DFT results

| compound | symmetry | case | method | remark | result |
|---|---|---|---|---|---|
| gas-phase dissociative electron attachment e⁻ + MoCl4(OEt) → MoCl4⁻ + OEt | - | - | ωB97M-V//ωB97X-D3(BJ) | not checked against measurements; a structure keeps a stray imaginary mode | thermochemical threshold energy at 0 K -0.76 eV |
| brookite (TiO2)_16 cell with 1 O missing and 2 Y occupying Ti positions | - | most stable configuration found, fully relaxed cell | r2SCAN+rVV10 | this method missed its lab check; the rutile cell is partly reconstructed; the rutile cell can't hold a distortion that may lower it; the brookite cell is partly reconstructed; these methods wrongly put other TiO2 phases below rutile; the brookite cell's phonons weren't tested | energy relative to the rutile phase -22.1 meV per formula unit |
| Nb (niobium) | Im-3m | W replacing Nb at the peak of the γ-surface path for a 1/2[1-11] displacement on (110) | RPBE on r2SCAN geometries | not checked against measurements | segregation energy (on the site nearest the fault plane, negative if bound) 0.203 eV; segregation energy (on the lowest site near the fault, negative if bound) -0.010 eV |
| t-phase HfO2 (space group P42/nmc) | - | polar-phase (001) in-plane lattice, ε∥ = -2%, this phase in its lowest-energy epitaxial orientation | r2SCAN | the same calculation in r2SCAN+rVV10 missed its lab check | energy relative to the polar Pca21 film 77.1 meV per formula unit |
| [Hf(OH)6]2− in water | - | octahedral coordination, spin singlet | B3LYP-D4/C-PCM with 12 explicit outer waters | a structure keeps a stray imaginary mode | mean bond length from Hf to hydroxide 2.122 Å; mean number of hydrogen bonds donated to the outer waters 4.7; mean number of hydrogen bonds accepted from the outer waters 11 |
| Si (silicon) | - | N(i), overall spin moment 1 μB when the defect charge is 0, 0 μB when it is -1, metastable arrangement when it is 0 | HSE06 | such values missed their lab check | relaxation energy (charge 0, from the geometry of charge -1) 0.14 eV; Huang Rhys factor (charge 0, from the geometry of charge -1) 6.0; effective phonon energy (charge 0, along the 0/-1 configuration coordinate) 23 meV; relaxation energy (charge -1, from the geometry of charge 0) 0.14 eV; Huang Rhys factor (charge -1, from the geometry of charge 0) 7.5; effective phonon energy (charge -1, along the 0/-1 configuration coordinate) 19 meV |
| low-density a-InGaZnO4 (ρ = 5.24 g/cm³) | - | O atom (bonded to 1 In, 1 Ga and 1 Zn at 1.82 to 2.05 Å), pristine, quenched model 7 | r2SCAN | such values missed their lab check; a learned potential made the glass | quadrupole coupling C_Q of ¹⁷O 4.84 MHz; field-gradient asymmetry η 0.72 |
| NiSi(111), Ni/Si-terminated: cyclo[C(CH2CH3)(SiH)CHCHCHCH]* → cyclo[C(CH2CH3)(Si)CHCHCHCH]* + H* | - | - | rev-vdW-DF2 | - | Si-H distance in the transition state (breaking bond) 1.99 Å; magnitude of the transition state's imaginary frequency (rigid slab) 651 cm-1; net Bader charge on the adsorbate in the transition state -1.30 e; zero-point correction to the forward barrier -0.11 eV |
| Si44N62H26 model of a-SiN:H with 20% hydrogen content | - | one NO molecule | PBE0-D3(BJ) on r2SCAN+rVV10 geometries | not checked against measurements; the glass is a bond-switching model; the search can miss sites where the gas takes an electron or reacts; for the intact gas, which may also react with the glass; in some cells the gas is partly an ion, which semilocal DFT favours, or the gas reacts beyond the saddle, or some of the gas's spin passes to the glass, or a lower site may be missing | barrier to diffusion (highest point of the easiest path through the glass, relative to the lowest site, median over 5 cells) 1.69 eV |
| Ru at the Σ5 (310)[001] symmetric tilt grain boundary in fcc Cu | - | 1.24 solute atoms per nm² | RPBE | the same calculation in r2SCAN missed its lab check | segregation energy from its most stable site in bulk Cu (negative if bound) (most stable site) -0.08 eV |
| ZrCl4 + SiH3 → ZrCl3 + SiH3Cl (abstraction, gas phase) | - | - | ωB97M-V//ωB97X-D3(BJ) | this method missed its lab check on activation energies | activation enthalpy at 298 K (from separated reactants, doublet path) 11.2 kJ/mol |
| monoclinic zirconia | P21/c | Ir(Zr) | DD-RSH-CAM | - | zero phonon line (electron capture at charge 0) 3.17 eV; relaxation energy (electron capture at charge 0) 0.89 eV; mean phonon energy (electron capture at charge 0) 77 meV; lower bound on the Huang Rhys factor (electron capture at charge 0) 11.5; classical barrier to nonradiative capture (electron capture at charge 0) 1.47 eV; emission peak if radiative (electron capture at charge 0) 2.28 eV |